First-principles data

With DFT-r2SCAN, we obtain for CaCo2Si2 (space group I4/mmm) a net transport spin polarization along the majority-spin direction of 0.00 %, an ω$_p$,min over all directions of 3.72 eV, a plasma frequency maximized over polarization directions of 4.91 eV, a resistivity–mean free path product of 16.2 10⁻¹⁶ Ω m², a best-axis ρλ product of 12.8 10⁻¹⁶ Ω m² and a ρλ figure of merit along the least favorable axis of 18.8 10⁻¹⁶ Ω m².
With DFT-r2SCAN, we obtain for α-Pt$_{12}$Si$_5$ a shear modulus of elasticity of 46 GPa and a Young's modulus of elasticity of 129 GPa.
Calculations on vanadia (space group P$\bar{4}$m2) with DFT-r2SCAN yield an E$_f$ of -2.46 eV/atom. Experiment gives V2O5 (Pmmn) a formation enthalpy of -1559 kJ/mol, or -2.3076 eV/atom (298 K).
With r²SCAN+U, we obtain for strontium nickelate (space group C2/m) an E$_f$ of -1.82 eV/atom.
Calculations on Nb$_{11}$Pt$_2$N$_{10}$ (space group P3m1) with DFT-r2SCAN yield a maximum atomic magnetic moment μ$_{max}$ of 0.11 Bohr magnetons, a saturation magnetisation μ_0M_s of 0.02 T and a magnitude of the spin polarization at the Fermi level of 2 %.
Calculations on a neutral Se vacancy in K4Hg2PoSe (space group I41/amd) with r²SCAN+rVV10 yield a vacancy-induced Δμ$_{tot}$ of 0.00 Bohr magnetons.
With HSE06+D3, we obtain for CuBTe$_2$ (space group P$\bar{3}$m1) a volumetric mass density of 6.46 g/cm^3 and an energy relative to competing phases of 310 meV/atom.
With DFT-PBEsol, we obtain for magnesium metaniobate (space group C2/m) an incompressibility of 111 GPa.
With DFT-PBEsol, we obtain for CrB-type ScSi (space group Cmcm) an incompressibility of 109 GPa.
With r²SCAN+U, we obtain for Ti$_7$Mg$_3$LiSiO$_{16}$ (space group P1) a maximum atomic magnetic moment μ$_{max}$ of 0.68 Bohr magnetons, a saturation magnetisation μ_0M_s of 0.00 T and an energy gain of the FM state over the most stable alternative spin configuration of -9 meV per magnetic atom.
Calculations on TiCu$_3$AgTe$_4$ (space group P$\bar{4}$3m) with r²SCANh yield a calculated band gap E$_g$ of 1.74 eV.
With DFT-r2SCAN, we obtain for a (210) slab of B20 AlPt a γ$_{surf}$ of 1.79 J m-2.
With the study of doping limits (r²SCAN, against HSE06's band edges), we obtain for stannic oxide (space group Pbca) a p-type Fermi level limit above E$_v$ of 1.11 eV and an n-type pinning energy below the CBM of -2.40 eV.
Calculations on barium monogermanide (space group Cmcm) with r²SCAN+rVV10 yield an E$_f$ of -0.74 eV/atom.
With DFT-r2SCAN, we obtain for CsCu5AuP2 (space group P4/mmm) an incompressibility of 35 GPa.
Calculations on a (010) slab of Ni$_5$TaPoSe (space group Cmmm) (spin-unpolarized) with r²SCAN+rVV10 yield a work function φ of 4.06 eV.